Computed values

epsilon-dititanium nitride | GGA-PBEsol | electrical resistivity at 300 K 21.0 micro-ohm cm